* ZnCrZr2 (space group P4/mmm, No. 123), nickel-for-chromium substitution, 1 out of 8: r2SCAN meta-GGA (remark: doubtful: two programs disagree under PBEsol) net spin moment of the cell 13.55 μB
* VNa3O3S (space group R3c, No. 161), nitrogen-for-sulfur substitution, 1 out of 4: r2SCAN meta-GGA net spin moment of the cell 0.999 μB
* tin(II) selenide (SnSe), gallium-for-tin substitution in a sheet, 1 out of 18: DFT (PBEsol) (remark: doubtful) net spin moment of the cell 0.500 μB, largest spin moment on one atom 0.086 μB
* ordered K0.5Na0.5PbBr3 (space group R3, No. 146), aluminum-for-lead substitution (site 1 of 2), 1 out of 6: r2SCAN+rVV10 net spin moment of the cell 1 μB, largest spin moment on one atom 0.374 μB